DFT results

* InGa3Te3Se (P3m1), +1.5% biaxial strain in the (0001) plane: HLE17 calculated E$_{g}$^dir 0.635 eV
* AgCu2AsSe4 (I-42m): HSE06 (remark: doubtful: it includes the strain energy of another functional's geometry) E$_{form}$ -0.22 eV per atom
* CsNa$_{2}$LaCl$_{6}$ (R3, No. 146): PET-OMat-S (machine-learned potential) c$_{44}$ 6.39 GPa, ν (Hill average) 0.299, longitudinal wave velocity of the polycrystalline aggregate 2.831 km/s, speed of sound (shear waves, polycrystal) 1.517 km/s, Debye temperature derived from elastic moduli 158.2 K
* B$_{5}$P$_{3}$AsSb (R3m, No. 160), [1-100], [0001] shear strain component = +1.8%: PBEsol lowest ω$_{opt}$(Γ) (< 0 if imaginary) 88.57 cm⁻¹
* LaY$_{3}$Sb$_{2}$Se$_{2}$ (Pm, No. 6), biaxial ε$_{∥}$ = -1.5%, (100) plane: PET-OMAD-S (machine-learned potential) (remark: without LO-TO splitting) highest phonon wavenumber at q = 0 (without LO–TO splitting) 192 cm⁻¹
* AuSbO4 (C2/c): PET-OMAD-S (machine-learned potential) K$_{0}$ 44 GPa
* ZnCdTe2 (Pmc21): LDA+U calculated electronic band gap 0.92 eV
* Cd$_{2}$Zn$_{2}$S$_{3}$Se (Pm, No. 6), using the Mg$_{2}$Zn$_{2}$S$_{3}$Se cell parameters: HISS+SOC calculated E$_{g}$^dir 2.995 eV
* Zr2Si (I4/mcm): AM05 DOS within ~0.2 eV of E$_{F}$ 0.507 states/eV per atom
* yttrium selenide fluoride (P6$_{3}$mc, No. 186): PBEsol static dielectric constant κ 12.8
* HfMoC$_{2}$ (P6$_{3}$/mmc, No. 194): HSE12+SOC calculated electronic band gap 0.00 eV
* Cd2Si2AsP3 (C2), on the lattice of Cd2Ge2AsP3: DD-r2SCANH calculated E$_{g}$^dir 2.123 eV
* As$_{4}$Se$_{5}$ (P2$_{1}$/m, No. 11), P = 3 GPa: MACE-MPA-0+D3(BJ) (machine-learned potential) mean atomic volume 24.8 A^3/atom
* Hf$_{3}$TiCN$_{2}$ (I4mm, No. 107): HSE06 mean atomic volume 12.9 A^3/atom
* Ba2GaVO6 (Fm-3m): mBEEF electron effective mass m* 1.91 m₀
* Nb$_{2}$Ru (I4/mmm, No. 139): PBEsol c$_{13}$ 163.6 GPa, c$_{33}$ 352.1 GPa, c$_{44}$ 77.61 GPa, ν (Hill average) 0.374, longitudinal wave velocity of the polycrystalline aggregate 5.699 km/s, speed of sound (shear waves, polycrystal) 2.557 km/s
* Fe$_{4}$Co$_{5}$ (I4/mmm, No. 139): PBEsol E$_{form}$ 0.04 eV per atom
* Al$_{8}$Si (I4/mmm, No. 139): r2SCAN a-axis length 8.519 Å, cell parameter along the c axis 3.873 Å, density 2.882 g/cm³, ⟨d$_{NN}$⟩ 2.785 Å
* As$_{3}$PTe$_{6}$ (Pm, No. 6): HSE06+D3(BJ) E$_{form}$ 0.05 eV per atom
* NbVC (P4/nmm, No. 129): PET-MAD-S 1.6 (machine-learned potential) mean atomic volume 12.2 A^3/atom
* La$_{2}$PdCuGe$_{2}$ (P-6m2, No. 187): PET-OMat-S (machine-learned potential) E$_{form}$ -0.80 eV per atom
* Ba$_{2}$Mn$_{2}$FeCoP$_{4}$ (C222, No. 21), P = 9 GPa: HSE06 calculated electronic band gap 0.00 eV
* Ta$_{2}$NbIrNi$_{2}$ (I4mm, No. 107): LDA mean atomic volume 14.3 A^3/atom
* SnSi$_{5}$C$_{6}$ (Pmm2, No. 25): r2SCAN (remark: without LO-TO splitting) highest phonon wavenumber at q = 0 (without LO–TO splitting) 898 cm⁻¹
* ZnBe$_{4}$S$_{2}$Se$_{3}$ (Imm2, No. 44): PET-MAD-S 1.6 (machine-learned potential) K$_{0}$ 80 GPa
* SnPt$_{2}$S$_{4}$Se$_{2}$ (P3m1, No. 156), uniaxial strain ε = -1.5% along [1-100]: HSE06+D3(BJ) calculated E$_{g}$^dir 1.482 eV, strain energy per atom 2.172 meV/atom, axial stress under uniaxial loading (tensile positive) -2.376 GPa
* BaCaZn$_{2}$Ga$_{2}$ (P-3m1, No. 164): PBEsol ρ(300 K) 36.9 μΩ cm
* Rb$_{2}$VF$_{4}$ (I4/mmm, No. 139), (001)-plane biaxial strain: +1%, cell clamped out of plane: HSE06 largest normal-mode wavenumber at the simulation cell's Brillouin-zone center 469.8 cm⁻¹, maximum atom-resolved spin moment 2.443 μB, strain energy per atom 1.269 meV/atom, average in-plane stress (tensile positive) 1.133 GPa
* YTiPO (P4/nmm): LDA calculated electronic band gap 0.00 eV
* 4H-elemental silver (P6$_{3}$/mmc, No. 194): HSE06 lowest ω$_{opt}$(Γ) (< 0 if imaginary) 44.34 cm⁻¹
* Hf3S4Se2 (P3m1): HSE06+D3(BJ) calculated E$_{g}$^dir 2.172 eV, direction-averaged hole mass m$_{h}$ (harmonic mean) 0.320 m₀, Voigt–Reuss–Hill shear modulus 32.66 GPa, E$_{Hill}$ 78.93 GPa, c$_{11}$ 149.9 GPa, c$_{12}$ 27.34 GPa
* NaYIn2Br6 (R3): r2SCAN+rVV10 E$_{form}$ -1.68 eV per atom